[DFT (PBE)] La2CoGa7 (P-4m2): formation energy per atom = -0.47 eV per atom
[r2SCAN meta-GGA] BaGeO3 (barium metagermanate) (P63/mmc) (remark: doubtful: it includes the strain energy of another functional's geometry): formation energy per atom = -2.40 eV per atom
[DFT (PBE)] rock-salt titanium(III) nitride: formation energy per atom = -2.00 eV per atom; vs measured: formation enthalpy -338 kJ/mol (rock-salt (B1), 293 K)
[MACE-MPA-0 (machine-learned potential)] Hf4AuAgAl6 (C2/m): formation energy per atom = -0.45 eV per atom